Simulation summary

[r2SCAN] HfZrSiGeTe8, sheet, -1% uniaxial strain along a shortest lattice vector (remark: doubtful): E_vac − E_CBM = 3.96 eV
[PBE] monoclinic ordered Mg0.5Cd0.5SnO3 (space group Cm, #8), -3% strain along [100], no Poisson relaxation (remark: doubtful): mh* (harmonic average over directions) = 5.374 m_e